* CsRbAg2F6 (P4/mmm, #123), P4/mmm-ordered, unlike-pair fraction 67%: MACE-MPA-0 (machine-learned potential) ΔE relative to the I422 configuration -1.079 meV per atom